Computed values

At the DFT (PBEsol) level, the neutral oxygen interstitial in Hf3TiS4Se4 (space group No. 164) (relative to the pure elements, supercell of 36 atoms) (remark: doubtful: it includes the strain energy of another functional's geometry) shows a formation energy of -1.8 eV.
At the r2SCAN meta-GGA level, a neutral cesium vacancy in Cs2NaWF6 (space group No. 225) (cell size N_atoms = 30) shows an average outward relaxation of the first-neighbor shell around the defect of 0.042 Å and a greatest distance moved by any host atom of 0.133 Å.
At the DFT (PBEsol) level, the (110) facet of AuAg8 (space group No. 139) (12.2 Å thin film) shows an E_vac − EF of 4.4 eV.
At the HSE06 hybrid DFT level, the (10-10) surface of NaICl2 (space group P63/mmc) (3.8 Å film) shows a specific surface energy of 0.1 J/m^2.
At the HISS+SOC level, the (010) facet of CdSbO2Cl (space group No. 11) (12.0 Å thin film) shows a conduction band minimum below the vacuum level of 2.8 eV.
At the TPSS level, ZrTa2WC4 (space group No. 12) shows an electronic DOS in a window of about ±0.4 eV centered on the Fermi energy of 0.356 states/eV per atom.
According to DFT (PBEsol), the (001) facet of V4GaS8 (space group No. 216) (4.8 Å thin film) has an E_vac − EF of 5.2 eV.
At the WC level, the (010) facet of Cd3ZnS2Se2 (space group No. 38) (15.8 Å thin film) shows a conduction band minimum below the vacuum level of 4.2 eV.
According to r2SCAN meta-GGA, the (110) facet of HfZr3CN3 (space group No. 99) (6.9 Å thin film) has an electronic DOS in a window of about ±0.2 eV centered on the Fermi energy of 0.216 states/eV per atom.
According to HSE06 hybrid DFT, FeSn (iron monostannide) (space group No. 65) has an electronic DOS in a window of about ±0.4 eV centered on the Fermi energy of 0.314 states/eV per atom, a spin polarisation of the electronic states near the Fermi level of -6.15 % and a highest spin moment of any atom of 2.795 Bohr magnetons. Measurements on FeSn (hexagonal, P6/mmm) find an ordered moment of 1.5 μB (for Fe, neutron diffraction).
According to r²SCAN+SOC, Ba2Sr2Pd (space group No. 123) has an electronic DOS in a window of about ±0.4 eV centered on the Fermi energy of 0.781 states/eV per atom.
According to r2SCAN meta-GGA, a neutral rhodium vacancy (14-fold site) in TaRh5Ga4 (space group No. 123) (cell size N_atoms = 40) has an average outward relaxation of the first-neighbor shell around the defect of -0.032 Å and a greatest distance moved by any host atom of 0.075 Å.
At the r2SCAN meta-GGA level, the (311) facet of NbIr3 (space group No. 221) (7.0 Å thin film) shows a specific surface energy of 3.4 J/m^2.
At the r2SCAN meta-GGA level, BaCdS2O8 (space group No. 2) shows an a-axis lattice constant of 5.004 Å, a b lattice parameter of 5.004 Å, a c-axis lattice parameter of 8.020 Å, a mass density of 4.522 g/cm³, an avg. NN distance rNN of 1.667 Å and a mean interatomic distance between sulfur and its 4 nearest neighbouring atoms of 1.479 Å.
According to r²SCAN+SOC, the (101) facet of Ca5Pd4Ag (space group No. 123) (10.3 Å thin film) has an E_vac − EF of 3.3 eV.
At the PET-OMAD-S+D3(BJ) (machine-learned potential) level, the (100) facet of Cs2PtH4 (space group No. 136) (9.1 Å thin film) shows a specific surface energy of 0.3 J/m^2.
According to r²SCAN+SOC, the (010) facet of IrPtGe2 (space group No. 11) (5.5 Å thin film) has an E_vac − EF of 4.8 eV.
At the r2SCAN meta-GGA level, CdZnSeTe (space group No. 24) shows an a-axis lattice constant of 6.142 Å, a b lattice parameter of 6.160 Å and a c-axis lattice parameter of 12.08 Å.
At the HSE06 hybrid DFT level, Sc5SeS5 (space group No. 2) shows an electronic DOS in a window of about ±0.4 eV centered on the Fermi energy of 0.290 states/eV per atom.
According to HSE06+D3(BJ), a sheet of In2Ga4Te5Se (space group Cm) (1 layer) (remark: doubtful) has a conduction band minimum below the vacuum level of 3.4 eV.
According to r2SCAN meta-GGA, the (110) facet of Pb3Sn3SeTe5 (space group No. 10) (7.7 Å thin film) has an avg. NN distance rNN of 2.921 Å, a vertical distance between the film's topmost and bottommost nuclei of 7.164 Å and a shortest interatomic distance of 2.702 Å.
At the r2SCAN meta-GGA level, the (110) facet of GaAlGe (space group No. 216) (4.4 Å thin film) shows an E_vac − EF of 4.4 eV.
According to r²SCAN+rVV10, the (110) facet of NbPd (space group No. 123) (11.8 Å thin film) has an E_vac − EF of 4.3 eV.
According to DFT (PBEsol), a neutral Sb vacancy (site 4 of 6) in In7AsSb6 (space group R3m) (42-atom cell) has an electronic DOS in a window of about ±0.4 eV centered on the Fermi energy of 0.188 states/eV per atom.